PBEsol gives WRu3Co2 (space group P-6m2, no. 187) an aggregate shear-wave velocity VS of 3.262 km s⁻¹ and a Debye temperature from elastic wave velocities of 462.7 K. PBEsol gives LiCu2VS3Se (space group Cm) an aggregate shear-wave velocity VS of 1.959 km s⁻¹ and a Debye temperature from elastic wave velocities of 234.9 K. HSE06 predicts that Co2InB2 (space group Cmmm, no. 65) has an aggregate shear-wave velocity VS of 3.006 km s⁻¹ and a Debye temperature from elastic wave velocities of 465.8 K. r2SCAN predicts that MgSe (space group R3m, no. 160) has an aggregate shear-wave velocity VS of 2.335 km s⁻¹ and a Debye temperature from elastic wave velocities of 262.9 K. Stillinger-Weber (force field) predicts that Cd5ZnSe3STe2 (space group Cm, no. 8) has an aggregate shear-wave velocity VS of 2.259 km s⁻¹ and a Debye temperature from elastic wave velocities of 245.7 K. PBEsol gives ordered ZnS0.25Se0.5Te0.25 (space group Amm2, no. 38) an aggregate shear-wave velocity VS of 2.319 km s⁻¹ and a Debye temperature from elastic wave velocities of 271.7 K. PBEsol gives In2Ga3P3S3 (space group Pmm2) an aggregate shear-wave velocity VS of 2.408 km s⁻¹ and a Debye temperature from elastic wave velocities of 281.7 K. PBEsol predicts that Sc5GaN6 (space group Cm) has an aggregate shear-wave velocity VS of 3.447 km s⁻¹ and a Debye temperature from elastic wave velocities of 483.1 K. PET-OMat-S (machine-learned potential) predicts that Ba4AsBr2Cl3 (space group Imm2, no. 44) has an aggregate shear-wave velocity VS of 1.543 km s⁻¹ and a Debye temperature from elastic wave velocities of 150.2 K. PBEsol+D4 predicts that Cs2KOI (space group P4/mmm, no. 123) has an aggregate shear-wave velocity VS of 1.614 km s⁻¹ and a Debye temperature from elastic wave velocities of 163.1 K. PBEsol gives BaBiSbO6 (space group P312, no. 149) an aggregate shear-wave velocity VS of 2.366 km s⁻¹ and a Debye temperature from elastic wave velocities of 309.5 K. PET-MAD-S 1.6 (machine-learned potential) predicts that Rb4IBr3F4 (space group Amm2, no. 38) has an aggregate shear-wave velocity VS of 1.498 km s⁻¹ and a Debye temperature from elastic wave velocities of 165.4 K. PBEsol predicts that Sr2FeO2Cl2 (space group I4/mmm) has an aggregate shear-wave velocity VS of 2.810 km s⁻¹ and a Debye temperature from elastic wave velocities of 360.7 K. PET-MAD-S 1.6 (machine-learned potential) gives AgAuCuVTe4 (space group P222, no. 16) an aggregate shear-wave velocity VS of 1.282 km s⁻¹ and a Debye temperature from elastic wave velocities of 138.2 K. PBEsol predicts that ordered RbNa0.5Li0.5ZnO2 (space group Cm, no. 8) has an aggregate shear-wave velocity VS of 2.364 km s⁻¹ and a Debye temperature from elastic wave velocities of 317.0 K. SevenNet-l3i5 (machine-learned potential) predicts that Hg4MgZnSeTe5 (space group Cm, no. 8) has an aggregate shear-wave velocity VS of 1.400 km s⁻¹ and a Debye temperature from elastic wave velocities of 144.2 K.